Computed values

## trigonal CMo2NTa2 (P-3m1), (11-20) surface plane, d_slab = 9.3 Å
HSE03+SOC results
workfunction: 3.78 eV